CaNi2Si [Pmma] was studied in PBEsol, where its density equals 4.57 g/cm3 and its density of states at the Fermi energy equals 0.89 per eV per atom.
Within r2SCAN, InOF [Fddd] is found to have a density of 6.57 g/cm3, an E_hull (compound itself excluded from the hull) of -29 meV/atom and an E_coh of 4.34 eV per atom. Measurements on it find a density of 6.6 g/cm³.